| formula | symmetry | functional | remark | result |
|---|---|---|---|---|
| CsNbF3 | No. 221 | GAM | doubtful: the cells may be in different spin or electronic states, so their differences needn't come from the stated change | frequency of the highest optical mode at Γ in the computed cell 356.4 1/cm |
| K2Na2Cd4Bi3As | I4mm | r²SCAN | - | frequency of the highest optical mode at Γ in the computed cell 157.0 1/cm; formation energy referenced to the P4mm phases of KNaCd2Bi2 and KNaCd2As2 15.19 meV atom⁻¹ |
| BaPtSbGe2 | No. 42 | PET-OMAD-S (machine-learned potential) | - | frequency of the highest optical mode at Γ in the computed cell 221.6 1/cm |
| Ba6BiSb2Br3 | C2/m | r²SCAN | - | frequency of the highest optical mode at Γ in the computed cell 116.0 1/cm; formation energy referenced to the R-3m phases of Ba2SbBr and Ba2BiBr 0.245 meV atom⁻¹ |
| Ga3AlO6 | R-3 | PBE0 | - | frequency of the highest optical mode at Γ in the computed cell 773.2 1/cm |
| B1 quicklime | - | GGA-PBEsol | - | frequency of the highest optical mode at Γ in the computed cell 274.2 1/cm |
| RbBiO2 | No. 15 | r²SCAN | - | frequency of the highest optical mode at Γ in the computed cell 553.7 1/cm |
| Cs4PdPtH4 | No. 65 | HSE | - | frequency of the highest optical mode at Γ in the computed cell 1950 1/cm; formation energy referenced to the I4/mmm phases of Cs2PdH2 and Cs2PtH2 -0.331 meV atom⁻¹ |
| NaLi2VS2Se2 | No. 35 | PET-MAD-S 1.6 (machine-learned potential) | - | frequency of the highest optical mode at Γ in the computed cell 509.0 1/cm; formation energy referenced to the Cmm2 phases of Li3VS2Se2 and Na3VS2Se2 -3.266 meV atom⁻¹ |
| LaCuZn2Ge | No. 42 | PET-MAD-S 1.6 (machine-learned potential) | - | frequency of the highest optical mode at Γ in the computed cell 228.5 1/cm |
| rock-salt zinc sulphide | No. 225 | SevenNet-0 (machine-learned potential) | - | frequency of the highest optical mode at Γ in the computed cell 208.7 1/cm |
| ordered Si0.5Sn0.375Ge0.125 | No. 1 | r²SCAN | - | frequency of the highest optical mode at Γ in the computed cell 476.7 1/cm; formation energy referenced to the C2/c phases of SiGe and SiSn 15.41 meV atom⁻¹ |
| CdZn2TeSe2 | No. 8 | r²SCAN | - | frequency of the highest optical mode at Γ in the computed cell 210.5 1/cm |
| Cu8Se3O | No. 216 | GGA-PBEsol | - | frequency of the highest optical mode at Γ in the computed cell 473.5 1/cm |
| ordered CoPSe0.5S0.5 | No. 4 | r²SCAN | - | frequency of the highest optical mode at Γ in the computed cell 455.4 1/cm; formation energy referenced to the P213 phases of CoPSe and CoPS 14.70 meV atom⁻¹ |
| SrCo2Ge2 | Fmmm | PET-OMat-S (machine-learned potential) | - | frequency of the highest optical mode at Γ in the computed cell 281.3 1/cm |